Simulation summary

Task: estimate the DFT-PBEsol result for GeTi2O6 in C2 (remark: doubtful).
Answer: electron effective mass 1.85 electron masses

Task: estimate the r2SCAN+D4 result for ordered AlP0.25As0.5Sb0.25 in R3m.
Answer: electron effective mass 0.33 electron masses

Q: What does rVV10 give for ordered GeS0.5Se0.5 in P21/c?
A: The electron effective mass is 0.33 electron masses.

Task: estimate the DFT-PBE result for YTaO4 in I41md (keeping the ScTaO4 lattice).
Answer: electron effective mass 0.91 electron masses

Task: estimate the MS2 result for HfPtS4 in P2/m (+1.5% biaxial strain in the (100) plane).
Answer: electron effective mass 0.46 electron masses

Task: estimate the revTPSS result for NaBiF2Cl2 in P4mm.
Answer: electron effective mass 0.39 electron masses

Task: estimate the DFT-PBEsol result for ordered Hf0.25Zr0.75O2 in I-42m (ε_[001] = +1.5%, uniaxial).
Answer: electron effective mass 0.84 electron masses

Task: estimate the vdW-DF result for BaPbHf2O6 in P4/mmm ((001) plane strained biaxially by -2.4%, remaining dimensions unchanged).
Answer: electron effective mass 0.65 electron masses

Q: What does MS2 give for Ga3AlAs4 in Pmm2 (+1% biaxial strain in the (100) plane)?
A: The electron effective mass is 0.07 electron masses.

Task: estimate the DFT-PBEsol result for ordered Sn0.5Ge2.5N4 in Pm.
Answer: electron effective mass 0.22 electron masses

Task: estimate the DFT-PBEsol result for TaSbV2O10 in P4 (+1.6% biaxial strain in the (001) plane, other dimensions held).
Answer: electron effective mass 1.15 electron masses

Q: What does DFT (r2SCAN) give for CdZn3Se2Te2 in Pm (+2.4% biaxial strain in the (001) plane, other dimensions held)?
A: The electron effective mass is 0.10 electron masses.

Q: What does DFT-PBEsol give for Sc2Ti2O7 in C2/m (remark: doubtful)?
A: The electron effective mass is 2.81 electron masses.

Q: What does vdW-DF-C09 give for ordered GaP0.4As0.6 in I-4m2?
A: The electron effective mass is 0.04 electron masses.

Q: What does DFT (r2SCAN) give for HfWO5 in Pmn21 (+1% equibiaxial strain in (100))?
A: The electron effective mass is 0.82 electron masses.

Task: estimate the PBE+D3(BJ) result for Ga5Al3Se6S2 in P3m1 (-1% biaxial strain in the (0001) plane).
Answer: electron effective mass 0.63 electron masses